{"compound": "rhombohedral perovskite lanthanum aluminum oxide", "system": "hydrogen–vacancy complex (H(i)–V(Al))", "method": "HSE06", "remark": "a level of v_Al–H_i may be missing", "association energy (EF = Ev + Eg/2, energy cost of separating the pair) [eV]": 2.22}
{"compound": "monoclinic ZrO2", "space_group": "P21/c", "system": "Ga on Zr's site next to Ti on Zr's site", "method": "HSE06", "remark": "some electrons of Ga_Zr(-3) may be the host's own; a level of Ga_Zr–Ti_Zr may be missing", "association energy (n-type limit, EF = Ec, energy cost of separating the pair) [eV]": -0.24}
{"compound": "α-quartz silicon(IV) oxide", "system": "nitrogen–fluorine complex (N(O)–F(O))", "method": "HSE06", "association energy (p-type limit, EF = Ev, energy cost of separating the pair) [eV]": -0.70}
{"compound": "h-boron nitride", "space_group": "P63/mmc", "system": "vacancy–carbon complex (V(N)–C(N))", "method": "PBE0", "association energy (C(N)^0 + V(N)^+1 → (C(N)–V(N))^+1, energy cost of separating the pair) [eV]": 0.27}
{"compound": "elemental silicon", "system": "hydrogen–fluorine complex (H(i)–F(i))", "method": "HSE06", "association energy (F(i)^+1 + H(i)^-1 → (F(i)–H(i))^0, energy cost of separating the pair) [eV]": 1.81}
{"compound": "alpha-quartz germanium oxide", "system": "yttrium–yttrium complex (Y(Ge)–Y(Ge))", "method": "HSE06", "remark": "Y_Ge–Y_Ge(-2) is lower with its parts further apart; Y_Ge–Y_Ge(-2) may not be converged; Y_Ge can rearrange into a lower defect", "association energy (n-type limit, EF = Ec, energy cost of separating the pair) [eV]": -0.30}
{"compound": "2H-molybdenum(IV) sulfide", "space_group": "P63/mmc", "system": "hydrogen–rhenium complex (H(i)–Re(Mo))", "method": "HSE06", "remark": "the donor level of Re_Mo is probably too deep", "association energy (n-type limit, EF = Ec, energy cost of separating the pair) [eV]": 0.59}
{"compound": "monoclinic hafnium dioxide", "space_group": "P21/c", "system": "oxygen–niobium complex (O(i)–Nb(Hf))", "method": "r2SCAN", "remark": "the host may rearrange around Nb_Hf–O_i(-3)", "association energy (Nb(Hf)^-1 + O(i)^-2 → (Nb(Hf)–O(i))^-3, energy cost of separating the pair) [eV]": -0.06}
{"compound": "beta-gallia", "space_group": "C2/m", "system": "vacancy–tin complex (V(O)–Sn(Ga))", "method": "HSE06", "association energy (EF = Ev + Eg/2, energy cost of separating the pair) [eV]": -0.85}
{"compound": "theta-aluminium oxide", "system": "vacancy–silicon complex (V(O)–Si(Al))", "method": "HSE06", "association energy (Si(Al)^+1 + V(O)^0 → (Si(Al)–V(O))^+1, energy cost of separating the pair) [eV]": 0.40, "association energy (Si(Al)^0 + V(O)^0 → (Si(Al)–V(O))^0, energy cost of separating the pair) [eV]": 1.16, "association energy (Si(Al)^-1 + V(O)^0 → (Si(Al)–V(O))^-1, energy cost of separating the pair) [eV]": 1.27}
{"compound": "carbon", "space_group": "Fd-3m", "system": "germanium–arsenic complex (Ge(C)–As(C))", "method": "HSE06", "remark": "As_C–Ge_C(-1) is lower with its parts further apart", "association energy (As(C)^0 + Ge(C)^0 + e⁻ → (As(C)–Ge(C))^-1, energy cost of separating the pair) [eV]": -1.65}
{"compound": "cubic BAs", "space_group": "F-43m", "system": "Be on B's site next to C on As's site", "method": "HSE06", "association energy (Be(B)^-1 + C(As)^-1 + 2 h⁺ → (Be(B)–C(As))^0, energy cost of separating the pair) [eV]": 0.46}